We ran DFT (PBE) on a Cu3Au-type Zn3Mn(111) slab (6.6 Å thick layer) (remark: not the ground state) and found that its mean distance to the nearest neighbour is 2.680 Å, its distance between the film's outermost nuclei is 4.628 Å and its shortest distance between two atoms is 2.669 Å.
When SnSb2Se2Te2 [R3m] is calculated with SevenNet-l3i5+D3(BJ) (machine-learned potential), the bulk modulus is 43 GPa.
We ran DFT (PBE) on the (10-10) surface of CoAl [R-3m] (3.9 Å film) and found that its magnetic moment is 0.43 μB/atom.
When Ge substituting for N in wurtzite InN [P63mc] (1 in 18) is calculated with HSE03 (remark: doubtful: the moment doesn't fit the electron count, so bands are partly filled on this k-mesh), the calculated gap between filled and empty levels is 0.000 eV, the net spin moment of the cell is 1.25 μB and the largest spin moment on one atom is 0.234 μB.